Computed values

Within HSE06, C10H12Cl4CoN2 (space group No. 2) is found to have a calculated bandgap energy of 3.6 eV.
Within r2SCAN+rVV10, C22H24O2 (space group No. 2) is found to have a conduction-band effective mass of 5.40 m₀.
ScInAs2O8 (space group No. 119) was studied in r2SCAN, where its absolute value of the nuclear quadrupole coupling constant of indium equals 45.7 MHz and its max. NQR freq. (In) equals 7.61 MHz.
Sc2YTl3Se6 (space group No. 12) was studied in r2SCAN+rVV10, where its E_hull equals 6 meV/atom, its crystal binding energy relative to isolated atoms equals 4.51 eV/atom, its mass density equals 6.58 g/cm^3 and its energy of formation including the spin-orbit interaction equals -1.464 eV/atom.
Within r2SCAN+rVV10, C10H16Cl5Cu3N4Se2 (space group No. 15) is found to have a hole eff. mass (16° from [101]) of 1.3 m₀ and a hole eff. mass (8° from [10−1]) of 3.2 m₀.
Within r2SCAN, In2CuRh3 (space group No. 123) is found to have an orbital-resolved DOS at E_F for Rh 4d (eV⁻¹ per Rh atom) of 0.73, an orbital-resolved DOS at E_F for Cu 3d (eV⁻¹ per Cu atom) of 0.37, an orbital-resolved DOS at E_F for In 5s (eV⁻¹ per In atom) of 0.012 and an orbital-resolved DOS at E_F for In 5p (eV⁻¹ per In atom) of 0.11.
PtBa8P2 (space group No. 12) was studied in r2SCAN, where its orbital-resolved DOS at E_F for Ba 5d (eV⁻¹ per Ba atom) equals 0.46, its orbital-resolved DOS at E_F for Pt 5d (eV⁻¹ per Pt atom) equals 0.030 and its orbital-resolved DOS at E_F for P 3p (eV⁻¹ per P atom) equals 0.16.
Sn2Zr3S8 (space group No. 12) was studied in r2SCAN+rVV10, where its average Bader volume of Zr equals 12.5 Å^3, its average Bader volume of Sn equals 23.4 Å^3 and its average Bader volume of S equals 29.1 Å^3.